With r²SCAN+SOC, we obtain for monoclinic BiCa2F(001) (P2_1/c) (3.4 Å thick) an ionization energy of 3.58 eV.
Calculations on orthorhombic PdF4(100) (Fdd2) (6.9 Å thick) with r²SCAN-L yield a theoretical band gap of 0.00 eV.
With r²SCAN, we obtain for MgCd4S2Te3 (R3m) a hole mass (harmonic mean over directions) of 0.294 m_e.
Calculations on a neutral interstitial O atom in tetragonal SnPtBaGe2 (I4mm) (relative to the pure elements, supercell of 25 atoms) with r²SCAN yield a defect formation energy of -2.36 eV.
With r²SCAN, we obtain for a neutral interstitial Li atom in monoclinic Ti2WHfO8 (C2/m) (36-atom supercell) a largest shift of a host atom of 0.157 Å.
With r²SCAN, we obtain for orthorhombic AgY2Se(001) (Cmcm) (8.3 Å thick) a density of states within about 0.2 eV of the Fermi level of 0.667 states/eV per atom.
Calculations on hexagonal CoRu2Mo(11-20) (P-6m2) (5.4 Å thick) with r²SCAN+rVV10 yield a surface energy of 3.03 J/m2.
With r²SCAN+D3(BJ), we obtain for a neutral vacancy on the Mo sublattice (next to 8 V) in rhombohedral Mo3V4 (R-3m) (supercell size: 28 atoms, chemical potential limit: V-rich) a defect formation energy of 3.49 eV.
Calculations on Sn on the Ca site in orthorhombic CuCa2O3 (Immm) (substituted fraction x = 1/10) with GGA-PBEsol yield a substitution energy of 4.45 eV.
Calculations on a neutral Se interstitial in rhombohedral CuGeAsSe (R3m) (relative to the pure elements, supercell of 28 atoms) with optB86b-vdW (remark: doubtful: it includes the strain energy of another functional's geometry) yield a defect formation energy of 1.91 eV.
Calculations on tetragonal Mo5W2Nb (I4/mmm) with WC yield a density of states within about 0.4 eV of the Fermi level of 0.513 states/eV per atom.
Calculations on Nb2O5 (C2/m) with GLLB-SC (remark: doubtful: a label or description may not fit the structure that was computed) yield a theoretical band gap of 5.09 eV. Experimentally, Nb2O5 (phase not stated) has a band gap of 3.4 eV (approximate).
Calculations on tetragonal Ni2FeMn3 (P4/mmm) with PET-OMat-S (machine-learned potential) yield a volume of 12.1 Å³/atom.
Calculations on CoAl6Si2 (P31m) with vdW-DF2 yield a density of states within about 0.4 eV of the Fermi level of 0.248 states/eV per atom.
With PBEsol+DMFT, we obtain for orthorhombic AlV3N (Cmcm) a largest lasting moment of a d shell in the paramagnet of 0.268 μB, a largest instantaneous moment of a d shell of 1.863 μB and a mass enhancement of the quasiparticles of 1.359.
Calculations on tetragonal Sn4NbTa (I4/mcm) with GGA-PBEsol yield a density of states within about 0.4 eV of the Fermi level of 0.576 states/eV per atom.
With HSE, we obtain for Au on the Cd site (next to 1 S and 3 Te) in monoclinic Zn5Cd3S2Te6 (Cm) (substituted fraction x = 1/6) (remark: doubtful: it includes the strain energy of another functional's geometry) a substitution energy of 1.72 eV.
Calculations on Mg3Zn2Cd4Se9 (Cm) with PET-MAD-S 1.6 (machine-learned potential) yield a transverse speed of sound in a polycrystal of 1.989 km/s and an elastic Debye temperature of 222.9 K.
With GGA-PBEsol, we obtain for triclinic Rb3CsSe12 (P1) (remark: doubtful: it relaxed to a cell whose proportions differ from the given one's by over 8%) a volume of 31.7 Å³/atom.
With HSE, we obtain for Bi on the Ge site (site 4 of 5) in triclinic SnGe5SeTe5 (P1) (substituted fraction x = 1/10) a theoretical widest gap near the Fermi level of 0.460 eV and a theoretical gap between filled and empty levels of 0.000 eV.
Calculations on C on the P site in monoclinic IrPTe (P2_1/c) (substituted fraction x = 1/8) with GGA-PBEsol yield a substitution energy of 4.29 eV.
Calculations on a (11-20) film of NiCoIn2Sb2 (parent-cubic {110} orientation, thickness of about 9 Å, with replacement of the outermost cobalt by silver) with optPBE-vdW (remark: doubtful) yield a work function of 4.37 eV.
Calculations on Cd on the Hg site in orthorhombic HgMgTe2 (Pmn2_1) (substituted fraction x = 1/8) with HSE yield a substitution energy of -0.63 eV.
Calculations on Ba2MgAl3Ge4 (P-4m2) with MS-PBEl yield a density of states within about 0.4 eV of the Fermi level of 0.279 states/eV per atom.
Calculations on Si substituting for In (site 2 of 2) in In2Al3BAs6 (Cm) (1 in 6) with HSE yield a theoretical widest gap near the Fermi level of 1.084 eV and a theoretical gap between filled and empty levels of 0.000 eV.
With GW (G0W0 from r²SCAN), we obtain for monoclinic Zn3Cd2STe4 (Cm) a theoretical widest gap near the Fermi level of 1.086 eV and a theoretical gap between filled and empty levels of 1.086 eV.
With r²SCAN, we obtain for a neutral Ni-on-Zn antisite in cubic Zn2Ni6C (Fm-3m) (36-atom supercell) a mean outward shift of the defect site's first shell of neighbours of -0.020 Å and a largest shift of a host atom of 0.020 Å.
Calculations on the (100) surface of CdHg2Zn2Te5 (I-4m2) (4.5 Å film) with HSE yield an ionization energy of 5.54 eV.
Calculations on tetragonal AuZr8(001) (I4/mmm) (8.4 Å thick) with HSE (remark: doubtful: it includes the strain energy of another functional's geometry) yield a surface energy of 1.47 J/m2.
Calculations on orthorhombic Zr6CdMg (Cmmm) with HSE yield a density of states within about 0.4 eV of the Fermi level of 0.735 states/eV per atom.
Calculations on tetragonal Cu2AgAu3(110) (P4/mmm) (8.0 Å thick) with HSE (remark: doubtful) yield a density of states within about 0.2 eV of the Fermi level of 0.273 states/eV per atom.
With BEEF-vdW, we obtain for a (10-10) film of Sn4AuCo (parent-cubic {211} orientation, thickness of about 8 Å, with replacement of the outermost tin by antimony) (remark: doubtful: a label or description may not fit the structure that was computed) a density of states within about 0.2 eV of the Fermi level of 0.560 states/eV per atom.